Simulation summary

Task: estimate the MACE-MPA-0 (machine-learned potential) result for Ag2Au5Zr [I4/mmm].
Answer: formation energy from the elements -0.2 eV/atom

Task: estimate the PET-MAD-S 1.6 (machine-learned potential) result for Sn2Ca [R-3m].
Answer: formation energy from the elements -0.6 eV/atom

Task: estimate the PBEsol result for Cr2Mo3C2N3 [I4mm].
Answer: formation energy from the elements -0.2 eV/atom

Q: What does vdW-DF-cx give for BiAg2PO6 [C2/m] (remark: doubtful: it includes the strain energy of another functional's geometry)?
A: The formation energy from the elements is -1.1 eV/atom.

Task: estimate the LDA result for L21 SnCuNi2.
Answer: formation energy from the elements -0.2 eV/atom

Q: What does PBEsol give for Ti6Ge2Pt [P-62m]?
A: The formation energy from the elements is -0.7 eV/atom.

Q: What does LDA give for Nb2CSe2 [R-3m] (C2/m symmetry prior to optimization) (remark: doubtful: it includes the strain energy of another functional's geometry)?
A: The formation energy from the elements is -0.9 eV/atom.

Q: What does SevenNet-0 (machine-learned potential) give for Ga2ZnLiSc4 [P4/mmm]?
A: The formation energy from the elements is -0.4 eV/atom.

Task: estimate the r2SCAN result for InFe3 [Fm-3m].
Answer: formation energy from the elements 0.2 eV/atom

Task: estimate the PBEsol result for Ag3RuLa4 [Pmm2].
Answer: formation energy from the elements -0.2 eV/atom

Q: What does r²SCAN+rVV10 give for SbP5 [Cm] (remark: doubtful: it includes the strain energy of another functional's geometry)?
A: The formation energy from the elements is 0.1 eV/atom.

Task: estimate the vdW-DF-cx result for Ni2CoMo2Si4 [P3m1].
Answer: formation energy from the elements -0.1 eV/atom

Task: estimate the MS0 result for WTiMoS6 [P3m1] (remark: doubtful: it includes the strain energy of another functional's geometry).
Answer: formation energy from the elements -0.9 eV/atom

Task: estimate the OFR2 result for Pd5Al [Pmmn].
Answer: formation energy from the elements -0.4 eV/atom

Task: estimate the SCAN result for In2Al3As4Sb [I-4m2] (remark: doubtful: it includes the strain energy of another functional's geometry).
Answer: formation energy from the elements -0.4 eV/atom

Q: What does PBEsol give for Ni2Ta [Fd-3m]?
A: The formation energy from the elements is -0.3 eV/atom.

Q: What does HSE06 give for LuCu6O8 [Fm-3m]?
A: The formation energy from the elements is -1.0 eV/atom.

Q: What does r2SCAN give for Ni2Pt3Mn2 [Cm]?
A: The formation energy from the elements is -0.3 eV/atom.

Q: What does MACE-MPA-0 (machine-learned potential) give for PtAg5 [P-62m]?
A: The formation energy from the elements is 0.0 eV/atom.

Q: What does rMS-RPBEl give for Cu2Co5V [I4/mmm] (remark: doubtful: it includes the strain energy of another functional's geometry)?
A: The formation energy from the elements is 0.0 eV/atom.

Q: What does PBEsol give for Zn2PdMg4 [R-3m]?
A: The formation energy from the elements is -0.2 eV/atom.

Task: estimate the PET-OMAD-S (machine-learned potential) result for Mg4CaBaAs4 [Cmmm].
Answer: formation energy from the elements -0.8 eV/atom

Q: What does WC give for Al2CoRu [P4/mmm]?
A: The formation energy from the elements is -0.6 eV/atom.

Task: estimate the HSE06 result for Ni2Ir2GeSi [P4mm].
Answer: formation energy from the elements -0.4 eV/atom